Computed values

amorphous InGaZnO4 quenched at 270 K/ps, hydroxyl's O at interstitial H (charge -1; with two electrons trapped on metals); LAK on r2SCAN geometries (remark: such values missed their lab check; a learned potential made the glass; some sites may ionize in a larger cell; some sites aren't minima in HSE06; most sites include a lasting rearrangement of the glass; most sites are probably less stable than at charge +1); mean absolute ¹⁷O NQCC (C_Q) for the 5 sites with a first coordination shell of 2 In and 1 Zn: 5.27 MHz; mean absolute ¹⁷O NQCC (C_Q) for the 3 sites with a first coordination shell of 1 In and 1 Ga: 6.58 MHz; size of the quadrupole coupling C_Q of ¹⁷O (mean over the 4 sites where it's bonded to 1 In, 1 Ga and 1 Zn): 6.15 MHz; mean absolute ¹⁷O NQCC (C_Q) for the 4 sites with a first coordination shell of 1 In and 2 Zn: 5.95 MHz